Computed values

formula & symmetry & case & method & remark & result \\
\hline
FePd2Mn3Ni9 & Imm2 & - & PET-OMat-S (machine-learned potential) & - & G_VRH 68.09 GPa; polycrystalline Young's modulus (Hill) 178.7 GPa; highest Gamma-point phonon wavenumber of the calculated cell 284.8 cm⁻¹; mixing energy relative to FeMnNi3 and PdMnNi3 in the Imm2 structure -8.481 meV/atom; isotropic Poisson ratio (VRH) 0.312; longitudinal sound velocity vl (polycrystalline) 5.298 km s⁻¹ \\
ordered Mg0.5Cd0.5I2 & P2/m & free-standing 2D crystal, 2-layer & LDA & - & energy of cleavage 0.18 J/m² \\
BaLaAlS4 & P2_1/m & Gd(La), 1 in every 4 substituted & PBEsol & - & total spin magnetic moment of the cell 7 Bohr magnetons; largest single-site spin moment (m_max) 6.928 Bohr magnetons \\
Ca2AlNbO6 & P21/c & - & PBEsol & - & calculated widest gap in the density of states around EF 3.641 eV; calculated energy gap between occupied and unoccupied states 3.641 eV \\
H6CoN2Cl2 & Imma & N(Cl)^{0}, 44 atoms per supercell & PBEsol & - & average nearest-neighbor outward relaxation at the defect site 0.011 Å; max. displacement of host atoms 0.465 Å \\
Rb2NiH4 & - & (100)-cut slab, thickness ≈ 9 Å, indices referred to the ordered cell & PBEsol & - & IP 3.32 eV \\
SrMnSi & - & (100)-cut slab, ≈10-Å-thick layer with the outermost Sr substituted by Ba, indices in the ordered crystal's lattice basis & r²SCAN & - & electronic DOS in a window of about ±0.2 eV centered on the Fermi energy 0.636 states/eV per atom; spin polarisation in the vicinity of the Fermi level 0.17 %; largest single-site spin moment (m_max) 3.050 Bohr magnetons \\
YNbO4(010) slab & P2/c & 16.2 Å thick film & r²SCAN+D3(BJ) & - & γ_surf 1.66 J/m² \\
CuPtSb(110) slab & F-43m & 12.9 Å thick film & HSE06 & - & calculated band-gap energy 0.00 eV \\
La2Cu2O5 & Pbam & - & r²SCAN & - & electronic DOS in a window of about ±0.4 eV centered on the Fermi energy 0.242 states/eV per atom \\
RuRhPt6 & P4/mmm & neutral Ru-on-Rh antisite, 32-atom cell, from the pure elements & HSE06 & doubtful: it includes the strain energy of another functional's geometry & defect formation energy 0.48 eV \\
RhTeBr & P3m1 & Mn substituting for Rh, 1 in 9 & PBEsol & - & calculated widest gap in the density of states around EF 0.284 eV; calculated energy gap between occupied and unoccupied states 0.000 eV \\
TaVSi2P2 & P4mm & - & GAM & - & volume 12.9 A^3/atom \\
Ba2InO4(001) slab & I4/mmm & 13.1 Å thick film & r²SCAN & - & electronic DOS in a window of about ±0.2 eV centered on the Fermi energy 1.171 states/eV per atom \\
ordered Hg0.4Zn0.6S(100) slab & Imm2 & 3.9 Å thick film & PBEsol & - & CBM depth below vacuum 3.91 eV \\
Mn3SnGe2 & P6/mmm & Al(Sn), 1 in every 6 substituted & AM05 & doubtful: it includes the strain energy of another functional's geometry & substitution energy E_sub 0.25 eV \\